Calculated properties

InGa<sub>5</sub>P<sub>3</sub>Sb<sub>3</sub> in P1, triclinic, point defect V<sub>Sb</sub>[0] (site 3 of 3), 24-atom cell, from the pure elements / DFT (r2SCAN) / formation enthalpy 2.7 eV
Sc<sub>2</sub>Zn<sub>3</sub>O<sub>6</sub> in R3m, rhombohedral, point defect Cd<sub>Zn</sub> (site 1 of 3), 1 in 9 / DFT (PBEsol) / computed maximum gap around the Fermi energy 1.906 eV / computed energy gap between occupied and unoccupied states 1.906 eV
Si<sub>2</sub>GeC<sub>3</sub> in Cm, monoclinic / GFN1-xTB (tight binding) / computed energy band gap 2.5 eV
CuPtSb in F-43m, cubic / DFT (r2SCAN) / lattice parameter along the a axis 6.094 angstrom / density 11.17 g/cm³ / average distance from each atom to its closest neighbor 2.639 angstrom / minimum atomic pair distance r<sub>min</sub> 2.639 angstrom
RhZn<sub>2</sub>Ga in P4/mmm, tetragonal, point defect Rh<sub>Zn</sub>[0], 32-atom cell, from the pure elements / DFT (r2SCAN) / formation enthalpy -1.2 eV
Sc<sub>3</sub>RuGa<sub>2</sub>Zn<sub>3</sub> in P-62m, hexagonal / DFT (PBEsol) / Θ<sub>D</sub> (elastic) 307.4 K
W5Mo7 in P2/m / DFT (r2SCAN) / lattice parameter along the a axis 5.473 angstrom / unit-cell parameter b 4.466 angstrom / c-axis length 7.736 angstrom
ordered In<sub>0.25</sub>Ga<sub>0.5</sub>Al<sub>0.25</sub>Se in P3m1, trigonal, point defect Zn<sub>Al</sub> (next to 1 In and 3 Se), 1 in 6 / r2SCAN+D3(BJ) / substitution energy 0.8 eV
SrSc2Te4 in P21/m, Ba substituting for Sr, 1 in 4 / BEEF-vdW / computed maximum gap around the Fermi energy 0.242 eV / computed energy gap between occupied and unoccupied states 0.242 eV
CdGeP<sub>2</sub> chalcopyrite, substitutional vanadium impurity at the Cd site, 25% V / PBEsol+DMFT / max. long-lived d moment (PM state) 2.835 μ_B / max. d-shell μ<sub>inst</sub> 3.079 μ_B
Hf4Zr3Ti in Pmn21, (110) surface, 10.6 Å film / DFT (PBEsol) / surface energy γ 2.0 J m-2
VCu3O6 in Cmc21, (100) surface, 7.9 Å film / DFT (PBEsol) / electronic density of states near the Fermi level (within about 0.2 eV) 0.419 states/eV per atom / spin polarization P close to the Fermi level -30.24 % / maximum spin magnetic moment on a single atom 0.242 μ_B